Calculated properties

Formula & System & Method & Remark & Thermochemical reaction threshold ΔE(0 K) [eV] \\
\hline
RuS$_2$ + S⁺ + 2e⁻ channel in the electron ionization of gas-phase RuS$_3$ & - & PBE0-D3(BJ)//ωB97X-D3(BJ) & not checked against measurements; a ground state's spin is unsure & 14.23 \\
gas-phase dissociative ionization e⁻ + GeMeBr → GeMe + Br⁺ + 2 e⁻ & - & CCSD(T)//ωB97X-D3(BJ) & not checked against measurements & 15.20 \\
the gas-phase dissociative electron attachment e⁻ + LaH(vinyl)2 → La(vinyl)2⁻ + H & - & PBE0-D3(BJ)//ωB97X-D3(BJ) & not checked against measurements & 2.33 \\
reaction GaHF(g) + e⁻ → GaH(g) + F⁻(g) & - & B2GP-PLYP-D3(BJ)//ωB97X-D3(BJ) & not checked against measurements & 0.70 \\
reaction C$_2$F$_3$(g) + e⁻ → CF$_2$⁻(g) + CF(g) & parent molecule: trifluorovinyl radical & ωB97M-V//ωB97X-D3(BJ) & not checked against measurements & 2.52 \\
Mo(O)H$_2$ + O⁺ + 2e⁻ channel in the electron ionization of gas-phase MoO$_2$H$_2$ & - & PBE0-D3(BJ)//ωB97X-D3(BJ) & not checked against measurements & 20.12 \\
gas-phase ion-pair formation e⁻ + HCl → Cl⁻ + H⁺ + e⁻ & - & ωB97M-V//ωB97X-D3(BJ) & not checked against measurements & 14.26 \\
the gas-phase dissociative electron attachment e⁻ + GaH2(NMe2) → GaH(NMe2)⁻ + H & - & ωB97M-V//ωB97X-D3(BJ) & not checked against measurements & 2.13 \\